When Ge₄SSeTe₂ (R3m, No. 160) (at 4.5 GPa) is calculated with r2SCAN, the lowest zone-center optical phonon frequency (negative if imaginary) is 50.84 cm^-1. When CaGeN₂ (I4̄2d, No. 122) is calculated with PBEsol, the lowest zone-center optical phonon frequency (negative if imaginary) is 146.4 cm^-1. When C49 TiSi2 (Cmcm) (+2% biaxial strain in the (100) plane) is calculated with PBEsol, the lowest zone-center optical phonon frequency (negative if imaginary) is 193.3 cm^-1. We ran PET-OMat-S (machine-learned potential) on SrSc2TiO6 (P-3m1) and found that its lowest zone-center optical phonon frequency (negative if imaginary) is -208.4 cm^-1. When Ni₄BC (P4/mmm, No. 123) (on the lattice of Ag4BC) is calculated with r2SCAN, the lowest zone-center optical phonon frequency (negative if imaginary) is -295.5 cm^-1. We ran optPBE-vdW on BiScCa₂O₆ (R3̄, No. 148) and found that its lowest zone-center optical phonon frequency (negative if imaginary) is 59.96 cm^-1. We ran HSE06 on Al₂In₂NP₃ (P3m1, No. 156) and found that its lowest zone-center optical phonon frequency (negative if imaginary) is 62.67 cm^-1. When Al₄CdAs₄Se (R3m, No. 160) is calculated with r2SCAN, the lowest zone-center optical phonon frequency (negative if imaginary) is 37.25 cm^-1, the direction-averaged optical dielectric constant is 7.935, the isotropically averaged refractive index n(λ → ∞) is 2.817 and the refractive index difference ne − no is 0.049. When Na2LaO6I (R-3) is calculated with r2SCAN, the lowest zone-center optical phonon frequency (negative if imaginary) is 112.6 cm^-1, the direction-averaged optical dielectric constant is 3.392, the isotropically averaged refractive index n(λ → ∞) is 1.842 and the refractive index difference ne − no is -0.006. We ran GFN1-xTB (tight binding) on Pb4GeTe5 (I4/mmm) and found that its lowest zone-center optical phonon frequency (negative if imaginary) is -152.3 cm^-1. We ran PBEsol on Na3AuO (Pm-3m) (+3% biaxial strain in the (001) plane) and found that its lowest zone-center optical phonon frequency (negative if imaginary) is 71.87 cm^-1. When GeSi₄C (Imm2, No. 44) is calculated with PBEsol, the lowest zone-center optical phonon frequency (negative if imaginary) is 100.7 cm^-1.